Computed values

compound & space group & case & theory & remark & result \\
\hline
Sc4InN5 & R-3m & neutral Sc vacancy (site 1 of 2), 30-atom cell & r2SCAN & doubtful: the moment doesn't fit the electron count, so bands are partly filled on this k-mesh & net spin magnetisation per cell 2.177 μ_B; highest spin moment of any atom 0.215 μ_B \\
rhombohedral ScF3 & R-3c & neutral V_F, cell size N_atoms = 32 & PBEsol & - & net spin magnetisation per cell 1 μ_B; highest spin moment of any atom 0.119 μ_B \\
In6AlPSb6 & P1 & Pb substituting for In (site 3 of 3), 1 in 12 & r2SCAN & doubtful: the moment doesn't fit the electron count, so bands are partly filled on this k-mesh & net spin magnetisation per cell 0.667 μ_B; highest spin moment of any atom 0.067 μ_B \\
monoclinic V2CaO5 & P21/m & Sc_Ca, 1-in-4 replacement & HSE06 & doubtful & net spin magnetisation per cell 0.000 μ_B; highest spin moment of any atom 1.244 μ_B \\
monoclinic MnMg2O3 & C2/m & Li_Mg, 1-in-8 replacement & GAM & - & net spin magnetisation per cell 0.987 μ_B; highest spin moment of any atom 4.496 μ_B \\
monoclinic Al4GaB3N8 & Cm & neutral N_i, cell size N_atoms = 48 & rev-vdW-DF2 & - & net spin magnetisation per cell 1 μ_B; highest spin moment of any atom 0.270 μ_B \\
tetragonal WO3 & P4/nmm & Si_W, 1-in-8 replacement & SCAN+rVV10 & - & net spin magnetisation per cell 1.98 μ_B; highest spin moment of any atom 1.014 μ_B \\
monoclinic Ni5Nb3Sb5 & C2 & neutral Ni_Nb (site 2 of 2), cell size N_atoms = 26 & r2SCAN & doubtful: the moment doesn't fit the electron count, so bands are partly filled on this k-mesh & net spin magnetisation per cell 1.431 μ_B; highest spin moment of any atom 0.808 μ_B \\
epsilon-FeSi & P213 & Sn substituting for Fe, 1 in 16 & r2SCAN+rVV10 & doubtful: the cell isn't fully relaxed & net spin magnetisation per cell 10.53 μ_B; highest spin moment of any atom 1.582 μ_B \\
rhombohedral AlIn7As8 & R3m & neutral V_As (site 4 of 8), cell size N_atoms = 48 & PBEsol & doubtful: the moment doesn't fit the electron count, so bands are partly filled on this k-mesh & net spin magnetisation per cell 0.623 μ_B; highest spin moment of any atom 0.052 μ_B \\
antifluorite Li2O & - & Pd_Li, 1-in-32 replacement & WC & - & net spin magnetisation per cell 1 μ_B; highest spin moment of any atom 0.597 μ_B \\
rhombohedral Ni3Mg5O8 & R-3m & neutral V_O (next to 3 Mg and 3 Ni), cell size N_atoms = 32 & r2SCAN & doubtful: the moment doesn't fit the electron count, so bands are partly filled on this k-mesh & net spin magnetisation per cell 10.88 μ_B; highest spin moment of any atom 1.638 μ_B \\
rhombohedral PbCaLi2Cl6 & R3 & Mg_Li (site 2 of 2), 1-in-8 replacement & r2SCAN+rVV10 & - & net spin magnetisation per cell 1 μ_B; highest spin moment of any atom 0.345 μ_B \\
cubic CoIrZrMg & F-43m & Ni_Co, 1-in-8 replacement & PBEsol & doubtful & net spin magnetisation per cell 0.159 μ_B \\
monoclinic Zn2HgCd3Se6 & Cm & neutral V_Cd (site 2 of 3), cell size N_atoms = 36 & r2SCAN+rVV10 & doubtful: the moment doesn't fit the electron count, so bands are partly filled on this k-mesh & net spin magnetisation per cell 0.500 μ_B; highest spin moment of any atom 0.070 μ_B \\
rutile NiF2 & P42/mnm & Cl_F, 1-in-16 replacement & r2SCAN+rVV10 & - & net spin magnetisation per cell 0.000 μ_B; highest spin moment of any atom 1.748 μ_B \\